BeCdSn2As4 (I-4), Cd vacancy, in the growth that favours it most / r2SCAN+rVV10 with HSE06 band edges (remark: further charges may be stable) / defect formation energy at mid-gap: 1.62 eV
ZnCd2Te3 (#9), zinc-on-cadmium antisite (Zn_Cd), under growth conditions most conducive to the defect, on the 4a site at (0.0, 0.25, 0.5) / r2SCAN+rVV10 with HSE06 band edges / defect formation energy at mid-gap: 0.06 eV
ZnMgSe2 (#156), zinc-on-selenium antisite (Zn_Se), under growth conditions most conducive to the defect, on the 1a site at (0, 0, 0.62) / r2SCAN+rVV10 with HSE06 band edges (remark: further charges may be stable) / defect formation energy at mid-gap: 2.57 eV
Ga4Sr3O9 (#2), interstitial oxygen (O_i), at the defect's most favorable μ limit / r2SCAN with HSE06 band edges (remark: further charges may be stable) / defect formation energy at mid-gap: 1.73 eV